Formula & Symmetry & Case & Theory & Heat of formation [eV per atom] & measured \\
\hline
TiTaNbO4N2 & P-1 & - & r2SCAN & -2.47 & - \\
orthorhombic AuCuK$_2$S$_4$ & No. 38 & - & r2SCAN & -0.67 & - \\
monoclinic HfTeS & No. 10 & - & r2SCAN+rVV10 & -1.39 & - \\
WAlGe & P3212 & - & PBEsol & -0.14 & - \\
Nb2O3F3 & I213 & - & r2SCAN & -3.14 & - \\
rhombohedral Sn$_2$AgPtZrTm & No. 160 & - & r2SCAN+rVV10 & -0.84 & - \\
tetragonal Ga$_2$ZnIr & No. 136 & - & r2SCAN & -0.43 & - \\
Ti9Si7 & I-42m & - & PBEsol & -0.78 & - \\
orthorhombic TlSbO$_2$ & No. 57 & - & PBEsol & -1.10 & - \\
rhombohedral TaAs$_2$S$_2$ & No. 166 & - & r2SCAN+rVV10 & -0.69 & - \\
Ag6Nb7S13F & P63 & - & r2SCAN+rVV10 & -1.06 & - \\
cubic ThHO & No. 216 & - & r2SCAN & -2.22 & - \\
CuPt-ordered InAs$_{0.5}$P$_{0.5}$ & No. 160 & - & r2SCAN+rVV10 & -0.35 & - \\
tetragonal ordered TaFe$_2$In$_{0.5}$Ga$_{0.5}$ & No. 123 & - & r2SCAN & -0.04 & - \\
cubic CuFe$_2$Mo$_3$N & No. 227 & - & r2SCAN & -0.08 & - \\
wurtzite GaP & P63mc & - & r2SCAN & -0.52 & GaP (sphalerite, F-43m): formation enthalpy = -24.4 kcal/mol, or -0.529 eV/atom (298 K, dissociation pressure) \\
triclinic Ir$_3$CsTe$_8$ & No. 2 & spin-restricted & r2SCAN & -0.41 & - \\
SnBrF & P212121 & - & r2SCAN & -1.64 & - \\
orthorhombic AlZnSbTe & No. 31 & - & r2SCAN+rVV10 & -0.38 & - \\
K12Al2O5 & F-43m & - & r2SCAN & -1.31 & - \\
orthorhombic BeNiSi & No. 62 & - & r2SCAN & -0.29 & - \\
orthorhombic CaSiN$_2$ & No. 33 & - & r2SCAN & -1.43 & - \\
rhombohedral V$_2$TiN$_3$ & No. 166 & - & r2SCAN & -1.42 & - \\
MgBr2·6H2O & C2/m & - & r2SCAN+rVV10 & -1.21 & formation enthalpy = -2407 kJ/mol for MgBr2(H2O)6, or -1.188 eV/atom (monoclinic, 298.15 K) \\